DFT results

Within rSCAN, Bi4YIn3O12 (space group P1) (remark: doubtful: it includes the strain energy of another functional's geometry) is found to have an excess enthalpy over a mechanical mixture of Pna21 BiInO3 and Pna21 BiYO3 of 3.409 meV/atom.